Co2HfSi2 [I4/mmm, No. 139] / PET-OMAD-S (machine-learned potential) / elastic tensor component C44 111.3 GPa / ν_VRH 0.268 / polycrystalline longitudinal sound velocity 6.020 km/s / transverse acoustic velocity vT in polycrystalline form 3.388 km/s / Debye temperature from elastic constants 477.6 K
hexagonal hafnium diboride / PET-OMAD-S (machine-learned potential) / elastic tensor component C44 221.1 GPa / highest Gamma-point phonon wavenumber of the calculated cell 763.9 cm^-1 / ν_VRH 0.148 / polycrystalline longitudinal sound velocity 6.656 km/s / transverse acoustic velocity vT in polycrystalline form 4.279 km/s / Debye temperature from elastic constants 654.6 K; vs measured: Poisson's ratio 0.118, Debye temperature 499 K (calorimetric, low temperature, acoustic modes only convention, low-temperature heat capacity)
YCo2Si2 [I4/mmm] / PET-OMAD-S (machine-learned potential) / elastic tensor component C44 112.9 GPa / ν_VRH 0.227 / polycrystalline longitudinal sound velocity 6.758 km/s / transverse acoustic velocity vT in polycrystalline form 4.018 km/s / Debye temperature from elastic constants 547.0 K
molybdenum diboride (MoB2) [P6/mmm, No. 191], on the lattice of VB2 / PET-MAD-S 1.6 (machine-learned potential) / elastic tensor component C44 259.3 GPa / ν_VRH 0.307 / polycrystalline longitudinal sound velocity 9.284 km/s / transverse acoustic velocity vT in polycrystalline form 4.901 km/s / Debye temperature from elastic constants 825.4 K; vs measured: unstrained MoB2 (phase not stated): Debye temperature 534 K (calorimetric, low-temperature heat capacity)